First-principles data

Hf5MoN6 (space group C2/m, No. 12) was studied in r²SCAN, where its imaginary dielectric function ε2 (interband only) at 0.5 eV equals 13, its imaginary dielectric function ε2 (interband only) at 0.75 eV equals 6.7, its imaginary dielectric function ε2 (interband only) at 1 eV equals 11, its imaginary dielectric function ε2 (interband only) at 1.25 eV equals 30, its imaginary dielectric function ε2 (interband only) at 1.5 eV equals 40 and its imaginary dielectric function ε2 (interband only) at 2 eV equals 24.
Y2MgC (space group P63/mmc, No. 194) was studied in r²SCAN, where its density of states at the Fermi energy equals 0.43 per eV per atom.
CsSnF3 (space group Pnma, No. 62) was studied in r²SCAN, where its shortest Sn–F bond length equals 2.03 Å and its shortest Cs–F bond length equals 3.01 Å.
Within r²SCAN, Cs2PbZr3O8 (space group R3m, No. 160) is found to have a shortest Zr–O bond length of 2.03 Å, a shortest Pb–O bond length of 2.22 Å and a shortest Cs–O bond length of 2.81 Å.